With PBEsol, we obtain for Zr2FeZn3 [P63/mmc] a magnetic moment of 0.1 μB/atom.